DFT results

crystal  system  theory  remark  anisotropic component (A∥ − A_iso)/2 of the ⁹¹Zr hyperfine tensor [MHz]
baddeleyite (ZrO₂)  Ge dopant on a Zr site neighboring a Ge dopant on a Zr site (Ge(Zr)–Ge(Zr)), charge -1, spin 1/2, about C1 symmetry, nucleus: Zr with 7 O at 2.05 to 2.27 Å, 3.64 Å from the atom with the most spin  PBEsol on HSE06 geometries  this charge is never the stable one; the isotropic part lacks core polarization  -1.31